{"compound": "K3SrCaY3Mn4O16", "space_group": "Cm", "method": "HSE06 hybrid DFT", "calculated band gap [eV]": 1.59}
{"compound": "CrNaGe₂O₆", "space_group": "No. 15", "method": "r²SCAN+U", "shear modulus [GPa]": 56, "Young's modulus [GPa]": 141}
{"compound": "Mn₂Ni₁₁O₁₃", "space_group": "No. 2", "method": "r²SCAN+U", "density [g/cm³]": 6.54, "energy above competing phases [meV/atom]": 10}
{"compound": "TiAl₆NiO₁₂", "space_group": "No. 146", "method": "r2SCAN meta-GGA", "density [g/cm³]": 4.31, "energy above competing phases [meV/atom]": 25, "cohesive energy [eV/atom]": 6.33}
{"compound": "Sr2BeSb2", "space_group": "P42/mcm", "method": "r²SCANh", "volume [Å³/atom]": 30.1}
{"compound": "Zr₂InCBi", "space_group": "No. 164", "method": "r²SCAN+rVV10, with faces that a learned potential relaxed and DFT didn't", "formation energy of a 5 nm particle, from slabs that a learned potential relaxed and DFT didn't [eV per atom]": -0.528}
{"compound": "Ge₁₇Se₂", "space_group": "No. 166", "method": "GGA-PBEsol", "net moment [μB/atom]": 0.00}
{"compound": "YSb₄Te₂", "space_group": "No. 166", "method": "r²SCAN+D4", "mean surface energy of the equilibrium shape [J/m²]": 0.43, "share of the equilibrium shape on its main form of face [%]": 36, "flatness of the equilibrium shape": 1.72, "elongation of the equilibrium shape": 1, "sphericity of the equilibrium shape": 0.89, "formation energy of a 5 nm particle [eV per atom]": -0.455}
{"compound": "Bi3VO7", "space_group": "P-1", "method": "r2SCAN meta-GGA", "volume [Å³/atom]": 15.6}
{"compound": "AgSc3S4Cl2", "space_group": "P1", "method": "HSE06 hybrid DFT", "calculated least direct gap [eV]": 2.76, "calculated band gap with spin-orbit coupling [eV]": 2.58}
{"compound": "OsSc₂Ba", "space_group": "No. 129", "system": "(001) surface plane", "method": "r2SCAN meta-GGA", "surface energy [J/m2]": 0.33}
{"compound": "Mn6Fe12Si18H", "space_group": "Pm", "system": "no spin", "method": "r2SCAN meta-GGA", "calculated band gap [eV]": 0.00}
{"compound": "IrCoSc₄", "space_group": "No. 216", "method": "r2SCAN meta-GGA", "volume [Å³/atom]": 18.7}
{"compound": "SrBa₂B₆S₁₂", "space_group": "No. 148", "method": "r2SCAN meta-GGA", "energy of formation [eV/atom]": -1.13}
{"compound": "Mo₂Ta₂KSi₈N₁₆", "space_group": "No. 38", "method": "r2SCAN meta-GGA", "shear modulus [GPa]": 55, "Young's modulus [GPa]": 138}
{"compound": "CdBe4Te5", "space_group": "Imm2", "system": "interstitial H", "method": "r²SCAN+rVV10, against HSE06's band edges", "defect's donor level, below the conduction-band bottom [eV]": 1.76, "defect's acceptor level, above the valence-band top [eV]": 0.57, "defect's deepest level, from the nearer band edge [eV]": 0.57, "formation energy of interstitial H⁺ at the valence-band top [eV]": 1.48}